Computed values

Compound & Space group & Case & Method & ¹⁷O HFC principal value Aii (lowest in magnitude) [MHz] & Intermediate-magnitude principal value of the ¹⁷O hyperfine tensor [MHz] & ¹⁷O principal hyperfine coupling constant (largest in magnitude) [MHz] & Core-polarization contribution to the ¹⁷O isotropic hyperfine coupling constant [MHz] \\
\hline
α-Al2O3 & - & Al-site La paired with Al-site C, charge -2, spin 1/2, about C1 symmetry, nucleus: O with 3 Al at 1.77 to 1.83 Å, 2.43 Å from the atom with the most spin & DFT-HSE06 & -40.7 & -40.8 & -69.1 & 6.84 \\
monoclinic HfO2 & P2_1/c, no. 14 & N interstitial paired with Hf-site Ti, charge +2, spin 1/2, about C1 symmetry, nucleus: O with 1 N at 1.36 Å, 1 Ti at 2.22 Å and 2 Hf at 2.29 to 2.40 Å, 1.36 Å from the atom with the most spin & DFT-HSE06 & 6.20 & 8.74 & -59.4 & 16.0 \\
β-Ga2O3 & C2/m, no. 12 & Ga-site In paired with Ga-site Ca, charge +1, spin 1, on the Ga site with 6 O at a mean 2.00 Å and the Ga site with 6 O at a mean 2.00 Å, about C1 symmetry, nucleus: O with 2 Ga at 1.91 to 2.08 Å and 1 Ca at 2.32 Å, with the most spin & DFT-HSE06 & 35.2 & 36.6 & -154 & 53.8 \\
monoclinic ZrO2 & P2_1/c, no. 14 & O-site vacancy paired with Zr-site La, charge +2, spin 1/2, on the O site with 3 Zr at a mean 2.09 Å, about C1 symmetry, nucleus: O with 3 Zr at 2.04 to 2.16 Å, 2.77 Å from the atom with the most spin & DFT-HSE06 & -0.06 & 0.18 & -20.1 & 5.57 \\
rutile GeO2 & P42/mnm & Os on Ge's site, charge 0, spin 1, about D2h symmetry, nucleus: O with 2 Ge at 1.86 to 1.89 Å and 1 Os at 1.97 Å, 1.97 Å from the atom with the most spin, mean of 4 alike & DFT-HSE06 & 3.38 & 4.11 & -16.6 & 4.99 \\
MgO & Fm-3m & B on Mg's site next to Na on Mg's site, charge -1, spin 1/2, about Cs symmetry, nucleus: O with 1 B at 1.52 Å, 4 Mg at 2.08 to 2.44 Å and 1 Na at 2.19 Å, 1.52 Å from the atom with the most spin, mean of 2 alike & DFT-HSE06 & -55.3 & -55.7 & -73.3 & 2.63 \\
ordered Hf0.5Zr0.5O2 & Pc, no. 7 & O-site N paired with Zr-site Al, polar orthorhombic phase, Hf and Zr in alternate (001) planes, charge +1, spin 1/2, on the O site with 1 Hf and 2 Zr at a mean 2.11 Å, about C1 symmetry, nucleus: O with 1 Al at 1.92 Å and 2 Hf at 2.06 to 2.13 Å, 2.68 Å from the atom with the most spin & DFT-HSE06 & -1.90 & -2.06 & -11.2 & 2.19 \\